Compound; Space group; Case; Functional; Single-grain lattice thermal conductivity κl (a axis, 100 nm grain) [W/(m·K)]; Lattice thermal conductivity along the b axis within a single 100 nm grain [W/(m·K)]; κL along c in a single 100 nm grain [W/(m·K)]
RbHB2P2O9; P21/c; at T = 600 K; r2SCAN; 1.5; 1.2; 1.3